Simulation summary

Within AM05, Ag5 Au1 [P6̄2m] is found to have a computed band gap of 0.00 eV.